First-principles data

| compound | space group | case | method | remark | surface energy [J/m2] |
|---|---|---|---|---|---|
| BaZnBiSb | I4/mmm | (100) surface, 4.5 Å film | r2SCAN | - | 0.45 |
| MgZn2WN4(100) surface | I-42m | 7.0 Å slab | N12 | doubtful: it includes the strain energy of another functional's geometry | 2.15 |
| Ga8Sn(110) surface | I4/mmm | 12.3 Å slab | r2SCAN | - | 0.54 |
| Zr2Pd2Au(001) surface | Cmcm | 9.7 Å slab | r2SCAN+D3(BJ)-ATM+SOC | doubtful: it includes the strain energy of another functional's geometry | 1.74 |
| HoH2O2Cl(010) surface | P21/m | 3.6 Å slab | PBEsol | - | 0.32 |
| CaCoNiGe2(100) surface | I-4m2 | 5.9 Å slab | r2SCAN | doubtful | 1.43 |
| Sr2Bi2O2Te3(010) surface | C2/m | 4.2 Å slab | HSE06 | doubtful: it includes the strain energy of another functional's geometry | 0.32 |
| GeSiC2(100) surface | Ama2 | 7.9 Å slab | r2SCAN | - | 0.21 |
| Rb2TiBr4I2 | C2/m | (110) surface, 12.4 Å film | PET-OMAD-S (machine-learned potential) | - | 0.05 |
| YNi2Cu(11-20) surface | R-3m | 4.0 Å slab | PBEsol | - | 1.77 |
| Fe7Ni2 | P-3m1 | (0001) surface, 21.9 Å film | PBEsol | - | 3.05 |
| Ba2PtNi(11-20) surface | R3m | 6.5 Å slab | PBEsol | - | 0.68 |
| CrB-type molybdenum monoboride(100) surface | - | 4.7 Å slab | HSE06 | doubtful: it includes the strain energy of another functional's geometry | 4.12 |
| CaSb | P63/mmc | (10-10) surface, 12.3 Å film | MS-PBEl | doubtful: the cells may differ in a second way, such as a distortion that only some of them made, so their differences needn't come from the stated change | 0.41 |
| YCoGe2(100) surface | Cmcm | 6.1 Å slab | r2SCAN | - | 1.46 |
| Al5PSb4(11-20) surface | R3m | 6.4 Å slab | HSE06 | - | 0.65 |